Simulation summary

orthorhombic ZrGaBa2Te5 (Cmc2_1)
functional: r²SCAN+rVV10
elastic constant (C44): 12.6 GPa
elastic constant (C55): 31.7 GPa
elastic constant (C66): 22.2 GPa

monoclinic InIrBa (C2/m)
functional: DFT (r2SCAN)
elastic constant (C46): 6.2 GPa

orthorhombic Al4FeZr (Pmma)
functional: DFT (r2SCAN)
elastic constant (C44): 87.2 GPa
elastic constant (C55): 62.9 GPa
elastic constant (C66): 95.8 GPa

tetragonal PdCoSrAs2 (I-4m2)
functional: DFT (r2SCAN)
elastic constant (C11): 144 GPa
elastic constant (C12): 33.8 GPa
elastic constant (C13): 53.3 GPa
elastic constant (C33): 69.1 GPa
elastic constant (C44): 35.7 GPa
elastic constant (C66): 38.2 GPa

monoclinic Sn4Ti3Zr2 (P2_1/c)
functional: DFT (r2SCAN)
elastic constant (C44): 54.8 GPa
elastic constant (C55): 51.8 GPa
elastic constant (C66): 68.6 GPa
elastic constant (C15): 5.2 GPa
elastic constant (C25): -6.0 GPa
elastic constant (C35): 1.1 GPa

hexagonal NiMoP (P-62m)
functional: DFT (r2SCAN)
elastic constant (C11): 395 GPa
elastic constant (C12): 205 GPa
elastic constant (C13): 194 GPa
elastic constant (C33): 342 GPa
elastic constant (C44): 117 GPa

tetragonal PtMoHf6 (I4/mmm)
functional: DFT (r2SCAN)
elastic constant (C11): 199 GPa
elastic constant (C12): 111 GPa
elastic constant (C13): 98.1 GPa
elastic constant (C33): 163 GPa
elastic constant (C44): 66.3 GPa
elastic constant (C66): 76.5 GPa

hexagonal CuDySi (P6_3/mmc)
functional: DFT (r2SCAN)
elastic constant (C11): 223 GPa
elastic constant (C12): 57.4 GPa
elastic constant (C13): 72.3 GPa
elastic constant (C33): 116 GPa
elastic constant (C44): 64.5 GPa

Ni5B3 (I4/mcm)
functional: DFT (r2SCAN)
elastic constant (C11): 393 GPa
elastic constant (C12): 209 GPa
elastic constant (C13): 222 GPa
elastic constant (C33): 348 GPa
elastic constant (C44): 111 GPa
elastic constant (C66): 116 GPa

monoclinic AuPd2Y8 (C2/m)
functional: DFT (r2SCAN)
elastic constant (C11): 74.0 GPa
elastic constant (C12): 35.0 GPa
elastic constant (C13): 53.2 GPa
elastic constant (C22): 96.0 GPa
elastic constant (C23): 44.6 GPa
elastic constant (C33): 78.4 GPa

Ti6Nb2Al (C2/m)
functional: DFT (r2SCAN)
elastic constant (C44): 72.2 GPa
elastic constant (C55): 48.4 GPa
elastic constant (C66): 71.1 GPa
elastic constant (C15): 8.3 GPa
elastic constant (C25): -10.8 GPa
elastic constant (C35): 2.4 GPa

Pt2Al (Pnma)
functional: DFT (r2SCAN)
elastic constant (C44): 61.9 GPa
elastic constant (C55): 43.1 GPa
elastic constant (C66): 82.1 GPa

monoclinic C14H19N3 (P2_1)
functional: r²SCAN+rVV10
elastic constant (C44): 2.4 GPa
elastic constant (C55): 3.2 GPa
elastic constant (C66): 4.2 GPa
elastic constant (C15): 0.4 GPa
elastic constant (C25): 1.0 GPa
elastic constant (C35): 1.1 GPa

WMo (Imma)
functional: DFT (r2SCAN)
elastic constant (C11): 524 GPa
elastic constant (C12): 185 GPa
elastic constant (C13): 185 GPa
elastic constant (C22): 481 GPa
elastic constant (C23): 224 GPa
elastic constant (C33): 480 GPa

hexagonal Al6Zn3La2 (P-62m)
functional: DFT (r2SCAN)
elastic constant (C11): 172 GPa
elastic constant (C12): 35.7 GPa
elastic constant (C13): 31.9 GPa
elastic constant (C33): 153 GPa
elastic constant (C44): 59.6 GPa

cubic ZrPtBa2O6 (Fm-3m)
functional: DFT (r2SCAN)
elastic constant (C11): 340 GPa
elastic constant (C12): 91.4 GPa
elastic constant (C44): 82.2 GPa